According to HSE06, RbNa3SnO4 (#88) has a calculated band gap of 3.99 eV.

According to HSE06, ZnInAlTe4 (#82) has a calculated band gap of 1.90 eV.

At the HSE06 level, BaPuO4 (#57) shows a calculated band gap of 2.49 eV.

At the HSE06 level, Y2Fe5C4 (#69) shows a calculated band gap of 0.00 eV.

According to r²SCAN+rVV10, C13H15Cl2NO3Ru (#2) has a calculated band gap of 2.83 eV.

According to r2SCAN, In2CrPuO8 (#65) has a calculated band gap of 0.11 eV.

According to HSE06, Mn3TeO8 (#1) has a calculated band gap of 2.23 eV.

At the r²SCAN+rVV10 level, K2Hg2Te2Se (#12) shows a calculated band gap of 0.69 eV.

At the HSE06 level, Sm2SeO6 (#14) (remark: 4f levels left out) shows a calculated band gap of 4.85 eV.

At the HSE06 level, Ba3Si2As4 (#15) shows a calculated band gap of 0.68 eV.

According to r²SCAN+rVV10, LiTlScCl5 (#15) has a calculated band gap of 3.32 eV.

At the HSE06 level, CuPO4 (#62) shows a calculated band gap of 1.35 eV.